{"formula": "trigonal Zn6As3BrCl2", "sg": "P31m, #157", "xc": "r2SCAN+D3(BJ)", "E_form [eV per atom]": -0.50}
{"formula": "hexagonal WHfS4", "sg": "P-6m2, #187", "xc": "rev-vdW-DF2", "cell parameter a [angstrom]": 3.336, "unit-cell parameter c [angstrom]": 12.30, "ρ_calc [g/cm³]": 6.870, "average nearest-neighbour interatomic distance [angstrom]": 2.484, "min. W–1NN distance [angstrom]": 2.454, "longest W bond length in the first coordination shell [angstrom]": 2.454}
{"formula": "orthorhombic Hf2CSi", "sg": "Pmc21, #26", "xc": "PET-OMAD-S (machine-learned potential)", "E_form [eV per atom]": -0.48}
{"formula": "CsCl-type CaHg", "sg": "Pm-3m, #221", "xc": "DFT (PBEsol)", "ħω_p (directional average) [eV]": 6.426, "product of resistivity and electron mean free path, averaged over directions [10⁻¹⁶ Ω m²]": 10.48}
{"formula": "monoclinic Li5AgCl6", "sg": "C2/m, #12", "case": "+1% equibiaxial strain in (010)", "xc": "DFT-LDA", "cell parameter a [angstrom]": 18.82, "b [angstrom]": 3.534, "unit-cell parameter c [angstrom]": 6.267, "ρ_calc [g/cm³]": 3.000, "average nearest-neighbour interatomic distance [angstrom]": 2.506, "min. Cl–1NN distance [angstrom]": 2.468}
{"formula": "PdFe", "sg": "R-3m", "measured": "PdFe (CuAu type, P4/mmm): ordered moment = 2.9 μB (for Fe, ordered state)", "xc": "r2SCAN meta-GGA", "D(E) averaged from about 0.2 eV below to about 0.2 eV above EF [states/eV per atom]": 0.788, "average Fermi velocity [10⁵ m/s]": 4.152, "electron spin polarization in an energy window around EF [%]": -67.79, "largest on-site spin moment [μB]": 3.102}
{"formula": "cubic RuNiSi", "sg": "F-43m, #216", "xc": "SevenNet-l3i5 (machine-learned potential)", "lowest Γ-point phonon frequency excluding acoustic modes (imaginary reported as negative) [cm^-1]": 233.6}
{"formula": "RhCo11", "sg": "Pmm2", "case": "at 10 GPa", "xc": "PET-OMat-S (machine-learned potential)", "V/N [Å^3/atom]": 10.1}